a mean-field microkinetic model on RPBE//rev-vdW-DF2 (worse than guessing on published processes) predicts that thermal ALD of Ni2Si on Ni-terminated δ-Ni2Si(100) (axes b < a < c) from Ni(iPr-amd)2, then SiH3Cl (doses: 10 Pa for 2 s then 100 Pa for 10 s, with 5 s purges, iPr-amd: N,N'-diisopropylacetamidinate) (remark: this model missed its lab check; growth from the precursor alone may be false; the model has no sink for the precursor's carbon, so any that stays limits growth; saturation is unsure, as dense layers rebuild the surface; no growth of Ni2Si; that may be false, as this functional puts deposition too far uphill) has a net growth per cycle of nickel at a deposition temperature of 400 °C of 0.00 atoms/nm² and a net growth per cycle of silicon at a deposition temperature of 400 °C of 0.00 atoms/nm².
ωB97M-V//r2SCAN+rVV10 gives the reaction Mn(py)* + 2 Cl* → Mn vacancy + MnCl2(py)(g) (py = pyridine) at a top Mn atom (originally bonded to 5 Cl) on MnCl2(10-14) (simulation cell with a 1.58 nm² cross-section parallel to the surface) (remark: not checked against measurements) an E_des of the etch product of 3.03 eV.
transition-state theory on RPBE//r2SCAN+rVV10 gives the etch step (*O)2SiF(OH) + HF(g) + HF(g) → (*O)SiF2(OH) + *OH + HF(g) (HF breaking the Si-O back bond, with a second HF as the proton's relay) on hydroxylated α-quartz SiO2(0001) surface with a geminal silanol density of 9.7 OH/nm² (simulation cell with a 1.44 nm² cross-section parallel to the surface) (remark: r2SCAN+rVV10 missed its lab check on barriers; a higher saddle may lie on the way; the saddle may be that of another motion) a log10 of the surface reaction rate constant in s⁻¹ at 25 °C, from the adsorbed state of -20.2, a log10 of the surface reaction rate constant in s⁻¹ at 250 °C, from the adsorbed state of -6.4 and a log10 of the surface reaction rate constant in s⁻¹ at 600 °C, from the adsorbed state of 1.0.
r2SCAN gives the recoil ejection of Cl from the surface of H/Si(111) (initially one H atop each surface Si) with 7.8 × 10¹⁴ cm⁻² of the H replaced by Cl (momentum imparted along the outward normal to the topmost atom, Cl, held to the surface by 1 Cl-Si bond, 1.15 nm² surface cell at 0 K) (remark: on a coarse k-mesh that may miss the band edges) a calculated VBM–CBM gap of the slab before the recoil kick of 1.36 eV.
rev-vdW-DF2 predicts that CH3C(O)CHC(CH2)O adsorbed on Rh(111) precovered with 2.5 I per nm² (1.57 nm² cell) has an adsorbate net charge from Bader charge analysis of -0.69 e, a ΔΦ (after minus before adsorption) of -0.20 eV and a largest harmonic frequency of the adsorbed species of 3102 cm-1.
PBEsol + dilute-defect thermodynamics gives lanthanum disilicide [I4_1/amd] (La-rich by 0.2 at.%) (remark: the same calculation in r2SCAN missed its lab check on diffusion in compounds; a lower path may exist) an effective diffusion activation energy, La vacancy mechanism, c direction, 300 °C, including vacancy formation and migration of 6.39 eV, a total effective activation energy along c for diffusion by vacancy pairs (divacancies) at 300 °C, formation plus migration of 4.90 eV, an effective diffusion activation energy, interstitial La, c direction, 300 °C, including formation and migration contributions of 6.03 eV and an effective diffusion activation energy, interstitial Si, c direction, 300 °C, including formation and migration contributions of 4.43 eV.
HSE06 on r2SCAN geometries gives an H atom (neighbours Ga at 1.64 Å (which has 3 O), Zn at 1.86 Å (3 O); nearest O at 2.52 and 2.71 Å) at an O vacancy holding one H (charge +1; as H on metal; the missing O was bonded to 1 Ga and 3 Zn; nearest metals Ga at 1.8 Å, Zn at 2.1 Å, Zn at 2.3 Å, Zn at 2.8 Å and Zn at 2.9 Å) in amorphous phase of InGaZnO4 (270 K/ps quench) (remark: such values missed their lab check, which had only other elements; a learned potential made the glass) a ²H quadrupole coupling C_Q (eQV_zz/h) of 0.061 MHz and an electric field gradient asymmetry parameter of 0.44.
HISS predicts that Ca_Al in aluminium nitride (total spin moment of 1 μB in the 0 charge state and 0 μB in the -1 charge state) (remark: from an extrapolated curve; such barriers missed their lab check, and real ones can be far lower) has a classical hole trapping barrier from configuration-coordinate potential energy curves, defect charge -1 before capture of 0.10 eV.
r2SCAN+rVV10 gives one Mg atom on free-standing monolayer h-BN with a divacancy (remark: this method missed its lab check) an E_ads at the most favorable site, referenced to the isolated atom, positive for binding of 5.81 eV, an E_TS − E_free atom for penetration through the sheet of -5.62 eV, an energy at the most stable site relative to bulk Mg of -4.00 eV, a transition-state energy for passing through the sheet, relative to bulk Mg of -3.81 eV, a ΔE_min (ref. adatom on pristine sheet) of -5.67 eV and a relative energy of the pass-through transition state (zero: adatom on pristine sheet) of -5.48 eV.
CCSD(T)//ωB97X-D3(BJ) predicts that the gas-phase dissociative ionization e⁻ + TaMe2 → TaMe + CH3⁺ + 2 e⁻ (remark: not checked against measurements; spin-contaminated) has a reaction threshold energy from thermochemistry at 0 K of 12.77 eV.
one-shot HSE06 on r2SCAN+rVV10 orbitals and geometries gives a free-standing Hf0.5Zr0.5O2 slab (parent phase: tetragonal P42/nmc, orientation: (101), cation layers: 5) (indexed using lattice parameters 3.6, 3.6 and 5.2 Å, alternating planes of hafnium and zirconium, uptake of 1 H2O per 45 Å² cell on each face) (remark: not checked against measurements; sensitive to the arrangement of H; the k-mesh can miss a band edge) a depth of the bulk conduction band minimum below the higher of the two surface vacuum levels of 1.92 eV and an E_vac − E_CBM(bulk) at the face with the lower vacuum level of 1.88 eV.
transition-state theory on RPBE with r2SCAN+rVV10's prefactor gives a single copper adatom on Cu(110) under a 1.5% biaxial compressive strain (remark: not checked against measurements; the prefactor is assumed, and may be tenfold off) an adatom-surface atom exchange rate per path at 25 °C of 5.5e+07 s⁻¹, an adatom-surface atom exchange rate per path at 100 °C of 4.8e+08 s⁻¹, an adatom-surface atom exchange rate per path at 250 °C of 5.6e+09 s⁻¹ and an adatom-surface atom exchange rate per path at 400 °C of 2.2e+10 s⁻¹.
r2SCAN+rVV10 predicts that PhSH adsorbed on bare Mo(110) (0.89 intact molecules per nm²) (remark: this method missed its lab check; at best metastable, as a reacted form is lower in r2SCAN+rVV10) has an adsorption energy, negative when adsorption is favourable of -3.80 eV.
transition-state theory on CCSD(T)//PBE0-D3(BJ) with Lindemann falloff gives the gas-phase reaction Al(acac)I2 → Al(CH3)I2 + CH3C(O)CHCO (acac: acetylacetonate) (remark: the same calculation in ωB97M-V missed its lab check on main-group rates; the saddle lies below the separated products; a bond opens before this saddle, over an unknown barrier) a log₁₀ k_ub (s⁻¹), upper bound at T = 300 °C and p(N2) = 100 Pa of -12.6.
transition-state theory on RPBE with r2SCAN+rVV10's prefactor predicts that a lone Ag ad-atom directly on TiN(100), with no layer in between (remark: the same calculation in r2SCAN+rVV10 missed its lab check on barriers; the program warned about an electronic state; only a scale, as the barrier is under 3 kT) has a rate constant k_hop(25 °C) per path, easiest direction of 3e+11 s⁻¹, a rate constant k_hop(100 °C) per path, easiest direction of 4e+11 s⁻¹, a rate constant k_hop(250 °C) per path, easiest direction of 5.8e+11 s⁻¹ and a rate constant k_hop(400 °C) per path, easiest direction of 7e+11 s⁻¹.
harmonic transition-state theory on optB88-vdW//rev-vdW-DF2 predicts that the breakup of surface-bound Al(CH3CH(CH3)O)I2 into surface-bound Al(CH3CH(CH3)O)I and one I adatom on aluminum-terminated gamma-TiAl(110) (remark: the same calculation in rev-vdW-DF2 missed its lab check on barriers) has a log10(k_1/s⁻¹), forward step, T = 200 °C of 11.5, a log10(k_1/s⁻¹), forward step, T = 300 °C of 11.6, a log10(k_1/s⁻¹), forward step, T = 400 °C of 11.8, a lg(k_rev/s⁻¹) at 300 °C, site-normalised, unit coverages of 12.8 and a log10 of the reaction probability per incident gas molecule at 300 °C of 0.0.
rev-vdW-DF2//r2SCAN+rVV10 gives the reaction O-Hf(NEtMe)3* + H2O → O-Hf(NEtMe)2(OH)* + HNEtMe (co-reactant's ligand exchange; following O-H* + Hf(NEtMe)4 → O-Hf(NEtMe)3* + HNEtMe; the grafted Hf is bonded to two O and one OH of the surface) on hydroxylated monoclinic HfO2(001), with 7.6 bridging OH per nm² (1.06 nm² cell) (remark: not checked against measurements) a pre-reaction adsorption energy, negative when bound of -0.85 eV, an energy change on going from the separated reactants to the separated products of -0.42 eV, a reaction energy for the lowest-energy site found, between separated reactants and separated products of -1.20 eV, a ΔE_rxn from the separated reactants to the adsorbed products, prior to desorption of -0.94 eV and an energy cost of desorbing the gaseous product from the surface of 0.52 eV.
optB88-vdW//rev-vdW-DF2 predicts that the reaction AlH3(N(CH3)3)* → AlH2(N(CH3)3)* + H* on Al-terminated θ-CuAl2(001) precovered with 2.2 acac per nm² (1.83 nm² cell, acac: acetylacetonate) (remark: the same calculation in rev-vdW-DF2 missed its lab check on clean surfaces' barriers; the layer has a lower arrangement that the search missed; the barrier may be too high, as the path starts above the reactants' lowest state; the layer rearranges into a higher form than its reference, and a lower one may exist; the clean surface's cell may differ in width) has a ΔE_TS relative to the clean surface (gas-phase reference for both) of 0.90 eV.
TASK predicts that an Si2=N• dangling bond near the Si3N4/polar Al0.25Ga0.75N interfaces (3.4 Å inside the a-Si3N4 layer, measured from interface 2 with the N-face (000-1) of Al0.25Ga0.75N) (remark: one site in one model; one charge is only metastable; the glass itself may hold the carrier; the defect moves or rebonds away from this site; the same calculation in HSE06 missed its lab check) has an energy of the +1/0 transition level relative to the valence-band edge of Al0.25Ga0.75N of 0.52 eV.
ωB97M-V/SMD//B3LYP-D4 gives the aqueous cleavage of the Si-Si bond of Si(OSiH3)(SiH3)(OH)-SiH3 (a cluster model of silicon with oxygen) by F⁻ (3 additional explicit H₂O, etchant at 1 mol L⁻¹, associative reaction path) (remark: this method missed its lab check) a ΔG_RC relative to isolated reactants (T = 25 °C) of 19.2 kJ mol⁻¹, a ΔG‡(TS1) vs. separated reactants (Si–F formation, 25 °C) of 48.5 kJ mol⁻¹, a ΔG of the adduct intermediate with respect to the separate reactants at 25 °C of 23.0 kJ mol⁻¹, a ΔG(separated reactants → TS2) at 25 °C (H transfer with Si–Si bond breaking) of 40.2 kJ mol⁻¹ and a ΔG of the product complex vs. separated reactants (25 °C) of -87.1 kJ mol⁻¹.
HISS gives near-interfacial V_O defect containing 2 added H atoms, a-HfO2 on a-InGa3Zn2O8 (distance from interface 1 into the amorphous InGa3Zn2O8: 2.5 Å) (remark: one site in one model; includes a wider rearrangement of the stack; a lower structure may be missing; not checked against measurements) a total energy gain from adding 2 free H atoms, charge state +2 throughout of 5.99 eV.
r2SCAN+rVV10 predicts that Ba-substituted polar orthorhombic Hf0.5Zr0.5O2 with Ba on 9.38% of cation sites and 4.69% of the O sites vacant to compensate it (fully relaxed, single Zr15Hf14Ba3O61 SQS) (remark: not checked against measurements; a more distorted form of the stress-free polar phase is lower) has an a-axis length of 5.300 angstrom, a lattice parameter b of 5.070 angstrom and a unit-cell parameter c of 5.174 angstrom.
r2SCAN+rVV10 predicts that a tetragonal PbZr0.5Ti0.5O3(001) film (space group P4mm) between two short-circuited NbO2-terminated SrNbO3(001) electrodes (17 cation planes thick, ending in PbO, ordered alloy, cubic perovskite SrNbO3 strained to fit the film, abrupt single-domain model, planes counted from the interface that the polarization points away from) (remark: not checked against measurements) has a Bader charge averaged over the cations in cation plane 1 of 1.42 e, a Bader charge averaged over the cations in cation plane 2 of 2.45 e, a Bader charge averaged over the cations in cation plane 3 of 1.40 e, a Bader charge averaged over the cations in cation plane 4 of 2.46 e, a Bader charge averaged over the cations in cation plane 5 of 1.40 e and a Bader charge averaged over the cations in cation plane 6 of 2.45 e.
r2SCAN+rVV10 gives Al-doped monoclinic ZrO2 (P21/c) with Al on 6.25% of cation sites and charge-compensating vacancies on 1.56% of O sites (fully relaxed, single Zr30Al2O63 SQS) (remark: not checked against measurements) a shortest axis of the pseudocubic unit cell of 5.136 angstrom, an intermediate pseudo-cubic cell parameter of 5.171 angstrom and a longest pseudocubic lattice parameter of 5.315 angstrom.